Relaxed structures from a DFT study of these cases:
- interstitial He in TiSi (Pnma)
- a neutral Si vacancy in TiSi (Pnma)
- He trapped at a vacancy of Si in TiSi (Pnma)
- a neutral Ti vacancy in TiSi (Pnma)
- He trapped at a vacancy of Ti in TiSi (Pnma)
- He migration by the interstitial mechanism in TiSi (Pnma)

They can include metastable forms, forms that only their symmetry keeps from distorting, and reference structures, such as a clean host or a free molecule. Many lattices were held, and may come from another functional. Learned potentials proposed many of the starting structures, and made any amorphous part.

A supercell (1 He, 48 Si and 48 Ti atoms), relaxed in r2SCAN:
97
Lattice="6.511 0 9.9845 6.511 0 -9.9845 6.511 10.8964 0" pbc="T T T"
Si 12.734 9.98 -8.207
Ti 10.908 8.163 -8.127
Ti 8.623 6.338 -6.854
Ti 8.608 2.788 -6.82
Si 13.289 8.154 -6.766
Si 6.751 0.896 -6.748
Si 10.064 4.547 -5.706
Si 10.044 8.165 -5.716
Ti 5.362 2.73 -5.631
Ti 11.873 6.352 -5.632
Ti 11.865 9.971 -5.626
Ti 7.678 0.896 -4.364
Ti 7.658 4.537 -4.36
Ti 14.166 8.164 -4.358
Si 9.477 6.356 -4.267
Si 9.475 9.987 -4.271
Si 9.485 2.737 -4.244
Si 15.994 9.956 -4.233
Si 6.234 2.718 -3.227
Si 6.233 6.354 -3.22
Si 12.732 6.358 -3.222
Si 12.736 9.987 -3.221
Ti 4.402 0.91 -3.147
Ti 10.908 0.905 -3.114
Ti 10.91 4.549 -3.131
Ti 10.907 8.173 -3.137
Ti 8.625 6.357 -1.856
Ti 15.126 6.364 -1.861
Ti 8.617 9.993 -1.858
Si 6.8 0.905 -1.776
Ti 8.622 2.722 -1.848
Si 6.803 4.54 -1.78
Si 13.306 4.542 -1.779
Si 6.804 8.174 -1.774
Si 13.301 8.175 -1.772
Ti 15.128 9.985 -1.842
Si 3.56 4.574 -0.767
Si 3.535 0.91 -0.731
Si 10.052 0.906 -0.715
Ti 5.375 2.725 -0.653
Si 10.055 4.541 -0.722
Si 10.052 8.175 -0.723
Si 16.569 8.172 -0.721
Ti 11.879 2.721 -0.643
Ti 5.377 6.364 -0.644
Ti 11.875 6.356 -0.643
Ti 11.872 9.998 -0.631
Ti 18.395 9.993 -0.637
Ti 1.086 0.908 0.575
Ti 7.661 0.904 0.634
Si 2.988 2.792 0.609
Ti 7.659 4.545 0.633
Ti 14.158 4.553 0.629
Ti 7.651 8.163 0.641
Ti 14.169 8.169 0.635
Si 9.482 2.726 0.722
Si 9.482 6.359 0.722
Si 15.994 6.354 0.717
Si 9.466 9.985 0.725
Si 15.994 9.984 0.727
Ti 4.45 0.918 1.836
Si 6.243 2.73 1.764
Si 12.731 2.722 1.772
Si 6.22 6.349 1.768
Si 12.729 6.361 1.766
Si 12.746 9.98 1.772
Ti 10.906 0.905 1.857
Ti 4.403 4.53 1.853
Ti 10.911 4.54 1.854
Ti 10.911 8.173 1.861
He 2.611 1.214 2.301
Ti 8.626 2.728 3.131
Ti 8.619 6.356 3.133
Ti 15.135 9.983 3.133
Si 6.81 0.908 3.212
Si 6.8 4.54 3.215
Si 13.289 4.55 3.212
Si 13.315 8.162 3.217
Ti 8.597 9.914 3.182
Si 10.051 0.904 4.265
Ti 5.361 2.727 4.338
Si 10.051 4.542 4.263
Si 10.066 8.155 4.277
Ti 11.882 9.974 4.347
Si 3.588 0.885 4.391
Ti 11.88 6.356 4.356
Ti 7.655 0.908 5.625
Ti 7.655 4.542 5.627
Ti 14.168 8.168 5.63
Si 9.479 2.724 5.702
Si 9.479 6.349 5.717
Si 6.215 2.73 6.75
Ti 10.923 4.536 6.828
Si 12.731 9.982 6.758
Ti 10.918 8.155 6.856
Ti 8.62 2.732 8.098
Si 6.791 0.912 8.178

A supercell (1 He, 47 Si and 48 Ti atoms), relaxed in r2SCAN:
96
Lattice="6.511 0 9.9845 6.511 0 -9.9845 6.511 10.8964 0" pbc="T T T"
Si 12.728 9.993 -8.205
Ti 10.904 8.174 -8.132
Ti 8.579 2.781 -6.854
Ti 8.621 6.345 -6.849
Si 13.283 8.163 -6.762
Si 6.84 0.909 -6.749
Si 10.051 4.523 -5.702
Si 10.044 8.175 -5.717
Ti 5.357 2.715 -5.635
Ti 11.867 6.352 -5.633
Ti 11.869 9.999 -5.634
Ti 7.625 0.908 -4.352
Si 9.53 2.628 -4.378
Ti 7.673 4.514 -4.356
Ti 14.184 8.199 -4.356
Si 16.04 10.085 -4.377
Si 9.479 6.353 -4.275
Si 9.475 9.99 -4.272
Si 6.218 2.723 -3.222
Si 6.225 6.352 -3.224
Si 12.736 6.362 -3.224
Si 12.729 9.99 -3.221
Ti 4.394 0.908 -3.135
Ti 10.934 0.909 -3.135
Ti 10.904 4.527 -3.143
Ti 10.908 8.171 -3.137
Ti 8.636 2.727 -1.895
Ti 8.625 6.351 -1.861
Ti 15.136 6.362 -1.861
Ti 8.624 9.985 -1.855
Ti 15.147 9.987 -1.895
Si 6.804 0.909 -1.778
Si 6.801 4.537 -1.779
Si 13.31 4.547 -1.771
Si 6.799 8.167 -1.77
Si 13.312 8.177 -1.779
Si 3.543 0.909 -0.733
Si 10.05 0.909 -0.735
Si 3.542 4.541 -0.721
Si 10.051 4.54 -0.728
Si 10.053 8.172 -0.721
Si 16.562 8.174 -0.728
Ti 5.367 2.725 -0.637
Ti 11.878 2.727 -0.638
Ti 5.366 6.355 -0.644
Ti 11.877 6.358 -0.644
Ti 11.878 9.989 -0.637
Ti 18.389 9.988 -0.638
Ti 1.15 0.909 0.646
Ti 7.65 0.908 0.64
Ti 7.655 4.546 0.633
Ti 14.166 4.535 0.649
Ti 7.655 8.179 0.649
Ti 14.166 8.168 0.634
Si 2.974 2.724 0.726
Si 9.474 2.723 0.71
Si 9.481 6.358 0.72
Si 15.992 6.355 0.72
Si 9.484 9.989 0.725
Si 15.985 9.991 0.71
Ti 4.455 0.909 1.773
Si 6.235 2.733 1.776
Si 12.728 2.721 1.78
Si 6.22 6.356 1.768
Si 12.731 6.358 1.769
Si 12.746 9.98 1.776
Ti 10.905 0.909 1.856
Ti 4.401 4.535 1.866
Ti 10.904 4.54 1.853
Ti 10.912 8.179 1.867
Ti 8.613 2.715 3.128
Ti 8.621 6.368 3.136
Ti 8.578 9.933 3.13
Ti 15.124 9.998 3.128
Si 6.746 0.909 3.236
Si 6.811 4.551 3.221
Si 13.283 4.551 3.222
Si 13.322 8.163 3.221
He 3.497 0.905 3.376
Si 10.041 0.909 4.267
Si 10.044 4.538 4.268
Si 10.051 8.191 4.282
Ti 5.416 2.78 4.377
Ti 11.866 6.362 4.351
Ti 11.927 9.934 4.378
Ti 7.643 0.908 5.629
Ti 7.655 4.546 5.631
Ti 14.166 8.167 5.631
Si 9.475 2.724 5.713
Si 9.479 6.361 5.71
Si 6.234 2.729 6.779
Ti 10.908 4.543 6.848
Ti 10.904 8.187 6.841
Si 12.745 9.984 6.779
Ti 8.624 2.729 8.13
Si 6.801 0.909 8.217

A supercell (1 He, 48 Si and 47 Ti atoms), relaxed in r2SCAN:
96
Lattice="6.511 0 9.9845 6.511 0 -9.9845 6.511 10.8964 0" pbc="T T T"
Si 12.784 10.018 -8.235
Ti 10.91 8.172 -8.118
Si 6.811 0.908 -6.764
Ti 8.618 2.745 -6.835
Ti 8.617 6.347 -6.85
Si 13.285 8.179 -6.778
Si 10.053 4.539 -5.714
Si 10.054 8.167 -5.712
Ti 5.361 2.72 -5.623
Ti 11.878 6.35 -5.63
Ti 11.872 9.992 -5.624
Ti 7.652 4.54 -4.36
Ti 14.163 8.172 -4.36
Ti 7.655 0.908 -4.346
Si 9.481 2.721 -4.274
Si 9.481 6.353 -4.266
Si 9.484 9.991 -4.275
Si 15.992 9.991 -4.274
Si 6.229 2.727 -3.216
Si 12.737 6.35 -3.215
Si 6.226 6.362 -3.215
Si 12.74 9.985 -3.216
Ti 4.413 0.908 -3.135
Ti 10.909 0.908 -3.148
Ti 10.916 4.531 -3.127
Ti 10.908 8.173 -3.127
Ti 8.626 2.728 -1.86
Ti 15.136 6.343 -1.855
Ti 8.625 6.369 -1.854
Ti 8.639 9.973 -1.883
Ti 15.137 9.985 -1.861
Si 6.808 0.908 -1.776
Si 6.801 4.544 -1.775
Si 13.312 4.531 -1.766
Si 6.801 8.181 -1.766
Si 13.312 8.168 -1.775
Si 3.524 0.908 -0.733
Si 10.051 0.908 -0.719
Ti 11.847 2.728 -0.659
Si 3.55 4.532 -0.699
Si 10.047 4.545 -0.717
Si 10.061 8.18 -0.699
Si 16.558 8.167 -0.718
Ti 18.358 9.983 -0.659
Ti 5.385 2.721 -0.641
Ti 11.88 6.348 -0.639
Ti 5.369 6.364 -0.639
Ti 11.896 9.991 -0.641
He 1.144 0.908 0.625
Ti 7.652 0.908 0.636
Ti 7.656 4.544 0.638
Ti 14.173 4.546 0.643
Ti 7.662 8.166 0.643
Ti 14.168 8.168 0.638
Si 2.916 2.697 0.702
Si 9.477 2.727 0.721
Si 9.488 6.356 0.726
Si 15.998 6.356 0.726
Si 9.428 10.015 0.702
Si 15.988 9.985 0.721
Si 12.784 2.693 1.75
Ti 4.419 0.908 1.85
Si 6.227 2.727 1.769
Si 6.221 6.355 1.776
Si 12.732 6.357 1.776
Si 12.738 9.985 1.769
Ti 10.896 0.908 1.865
Ti 4.404 4.538 1.855
Ti 10.91 4.54 1.867
Ti 10.915 8.174 1.855
Ti 8.626 2.723 3.136
Ti 8.617 6.365 3.135
Ti 8.617 9.967 3.149
Ti 15.136 9.989 3.135
Si 6.799 0.908 3.205
Si 6.799 4.539 3.216
Si 13.285 4.533 3.207
Si 13.31 8.172 3.216
Si 3.533 0.908 4.248
Si 10.059 0.908 4.267
Ti 5.364 2.719 4.342
Si 10.053 4.545 4.273
Si 10.053 8.172 4.27
Ti 11.875 9.993 4.342
Ti 11.878 6.361 4.354
Ti 7.648 0.908 5.61
Ti 7.657 4.537 5.633
Ti 14.168 8.175 5.633
Si 9.484 2.721 5.71
Si 9.481 6.359 5.718
Si 6.228 2.712 6.756
Si 12.739 10 6.756
Ti 10.907 4.539 6.857
Ti 10.916 8.181 6.858
Ti 8.639 2.739 8.102
Si 6.808 0.908 8.212
